When the (001) face of Rb-Sn-Bi compound RbSnBi [Pnma] is calculated with DFT (r2SCAN), the surface energy is 0.15 J/m².
We ran DFT (r2SCAN) on the (010) face of Hf-Ti-Pt-Zn compound Hf2TiPt3Zn3 [Cmcm] and found that its surface energy is 1.75 J/m².
We ran DFT (r2SCAN) on the (100) surface of Li2Ba4SrGa2P4H2S2 [P21/c] and found that its surface energy is 0.28 J/m².
We ran DFT (r2SCAN) on the (221) surface of Au2Hg3 [P4132] (remark: perhaps lowered by a distortion) and found that its surface energy is 0.20 J/m².
When the (10-2) face of bismuth indium gallium oxide Bi4In8Ga4O21 [Cm] is calculated with DFT (PBEsol), the surface energy is 0.94 J/m².
When the (100) face of TiZr2GeO8 [I-4] is calculated with r2SCAN+rVV10, the surface energy is 1.69 J/m².
We ran DFT (r2SCAN) on the (10-10) face of 4H-zinc sulphide and found that its surface energy is 0.64 J/m².
When the (110) face of magnesium niobium oxide Mg3Nb2O8 [C2/m] is calculated with DFT (r2SCAN), the surface energy is 1.07 J/m².
We ran DFT (r2SCAN) on the (113) face of cobalt aluminum silicide CoAlSi [Aea2] (non-spin-polarized) and found that its surface energy is 1.98 J/m².
When the (11-20) face of BeSi2S [R3m] is calculated with DFT (r2SCAN), the surface energy is 1.08 J/m².
When the (10-13) surface of Li2Te [P63/mmc] is calculated with r2SCAN+rVV10 (remark: perhaps lowered by a distortion), the surface energy is 0.37 J/m².
When the (110) face of Nb-W compound Nb3W [P4/mmm] is calculated with DFT (r2SCAN), the surface energy is 2.49 J/m².